* Ni5CoSe12 in C2/m: r2SCAN+rVV10 avg. Bader charge (Ni) 0.49 e, avg. Bader charge (Co) 0.54 e, avg. Bader charge (Se) -0.25 e
* SrCa2Se3 in P-3m1, trigonal: r2SCAN+rVV10 avg. Bader charge (Sr) 1.49 e, avg. Bader charge (Ca) 1.51 e, avg. Bader charge (Se) -1.50 e
* Ag2PbNpBr8 in P-1, triclinic: r2SCAN+U avg. Bader charge (Ag) 0.51 e, avg. Bader charge (Pb) 1.22 e, avg. Bader charge (Np) 2.16 e, avg. Bader charge (Br) -0.55 e
* cobalt(II) telluride in P63/mmc, hexagonal: r²SCAN avg. Bader charge (Co) 0.28 e, avg. Bader charge (Te) -0.28 e
* Er2Au2In in P4/mbm, tetragonal: r²SCAN avg. Bader charge (Er) 1.68 e, avg. Bader charge (Au) -1.53 e, avg. Bader charge (In) -0.29 e
* Y5Mo2O12 in C2/m, monoclinic: r2SCAN+U avg. Bader charge (Y) 2.25 e, avg. Bader charge (Mo) 2.39 e, avg. Bader charge (O) -1.34 e
* Ta5Nb2 in I4/mmm: r²SCAN avg. Bader charge (Ta) -0.02 e, avg. Bader charge (Nb) 0.06 e
* C2H5ClZn in Pbca, orthorhombic: r2SCAN+rVV10 avg. Bader charge (Zn) 0.95 e, avg. Bader charge (C) -0.15 e, avg. Bader charge (H) 0.00 e, avg. Bader charge (Cl) -0.65 e
* Y3NiCu3 in C2/m, monoclinic: r²SCAN avg. Bader charge (Y) 1.55 e, avg. Bader charge (Ni) -1.05 e, avg. Bader charge (Cu) -1.20 e
* Ti4Zn3Al in Pmmm, orthorhombic: r²SCAN avg. Bader charge (Ti) 0.95 e, avg. Bader charge (Zn) -1.08 e, avg. Bader charge (Al) -0.58 e
* AgCuIn2Te2Se2 in C2: r2SCAN+rVV10 avg. Bader charge (Ag) 0.22 e, avg. Bader charge (Cu) 0.33 e, avg. Bader charge (In) 0.96 e, avg. Bader charge (Te) -0.49 e, avg. Bader charge (Se) -0.75 e
* Ba8GaN2 in C2/m, monoclinic: r2SCAN+rVV10 avg. Bader charge (Ba) 0.70 e, avg. Bader charge (Ga) -1.89 e, avg. Bader charge (N) -1.86 e
* YMgGaS4 in Imma, orthorhombic: r²SCAN avg. Bader charge (Y) 2.03 e, avg. Bader charge (Mg) 1.71 e, avg. Bader charge (Ga) 1.39 e, avg. Bader charge (S) -1.28 e
* La5Ir3Al2 in I213, cubic: r²SCAN avg. Bader charge (La) 1.22 e, avg. Bader charge (Ir) -2.66 e, avg. Bader charge (Al) 0.94 e
* RaSO4 in Pnma, orthorhombic: r²SCAN avg. Bader charge (Ra) 1.76 e, avg. Bader charge (S) 4.06 e, avg. Bader charge (O) -1.46 e
* Co5Pd in C2/m: r²SCAN avg. Bader charge (Co) 0.12 e, avg. Bader charge (Pd) -0.59 e
* VAu in C2/m, monoclinic: r²SCAN avg. Bader charge (V) 0.54 e, avg. Bader charge (Au) -0.54 e
* Sc2NiRh in Fm-3m, cubic: r²SCAN avg. Bader charge (Sc) 1.53 e, avg. Bader charge (Ni) -1.18 e, avg. Bader charge (Rh) -1.89 e
* CaLa8Co4 in C2/m: r²SCAN avg. Bader charge (Ca) 0.04 e, avg. Bader charge (La) 0.79 e, avg. Bader charge (Co) -1.59 e
* PtSi3As2 in P1, triclinic: r²SCAN avg. Bader charge (Pt) -1.30 e, avg. Bader charge (Si) 1.07 e, avg. Bader charge (As) -0.96 e
* Cs2CoI4 in Pnma: r2SCAN+U+rVV10 avg. Bader charge (Cs) 0.84 e, avg. Bader charge (Co) 0.87 e, avg. Bader charge (I) -0.64 e
* MgNbZn6 in P4/mmm: r²SCAN avg. Bader charge (Mg) 1.59 e, avg. Bader charge (Nb) 0.77 e, avg. Bader charge (Zn) -0.39 e
* Ba5Bi4 in Cmce, orthorhombic: r2SCAN+rVV10 avg. Bader charge (Ba) 1.24 e, avg. Bader charge (Bi) -1.55 e
* La2RhCu4Ga3 in P-4m2: r²SCAN avg. Bader charge (La) 1.53 e, avg. Bader charge (Rh) -0.76 e, avg. Bader charge (Cu) -0.42 e, avg. Bader charge (Ga) -0.21 e